First-principles data

Task: estimate the LAK ΔSCF on r2SCAN geometries result for a Ga atom (with a share of the trapped electrons; neighbours O at 1.86, 1.91 and 1.92 Å; nearest metal Zn at 2.41 Å; 1.97 Å from the defect) at an O vacancy (charge 0; the missing O was bonded to 2 In, 1 Ga and 1 Zn; nearest metals Zn at 1.7 Å, Ga at 2.0 Å, In at 2.4 Å, In at 2.6 Å and Ga at 3.2 Å) in amorphous phase of In-Ga-Zn-O with 4:1:1 cation stoichiometry (remark: not checked against measurements; a learned potential made the glass).
Answer: Ga 2p core-level shift (CLS) from the mean Ga binding energy in the pristine film -0.91 eV

Task: estimate the HSE06 ΔSCF on r2SCAN geometries result for a Ga atom (neighbours O at 1.86, 1.89, 2.02 and 2.21 Å; H at 1.59 Å; nearest metal Ga at 2.84 Å; 1.59 Å from the defect) at an O vacancy holding two H (charge 0; as two H on metals; the missing O was bonded to 2 Ga and 1 Zn; nearest metals Ga at 1.8 Å, Ga at 2.1 Å, Zn at 2.1 Å, Ga at 3.5 Å and Zn at 3.7 Å) in amorphous oxide of Ga and Zn in the atomic ratio 1:1 (remark: not checked against measurements; a learned potential made the glass).
Answer: Ga 2p core-level shift (CLS) from the mean Ga binding energy in the pristine film 0.29 eV